First-principles data

Q: What does PBE give for V substituting for Ti in ZrTiS4 (Pmmn) (1 in 4)?
A: The computed gap between filled and empty levels is 0.035 eV.